formula	symmetry	theory	mean density of states in a window of roughly ±0.4 eV centred on EF [states/eV per atom]
triclinic Ti₂TaMoC₃	P-1	rMS-RPBEl	0.418